TaCo5Al4 (P4/mmm) | PET-OMat-S (machine-learned potential) | c44: 120.7 GPa | Poisson's ratio νH in the Hill approximation: 0.273 | aggregate compressional wave velocity VP: 6.259 km s⁻¹ | transverse acoustic velocity vT in polycrystalline form: 3.498 km s⁻¹ | elastic-constant Debye temperature TD: 505.0 K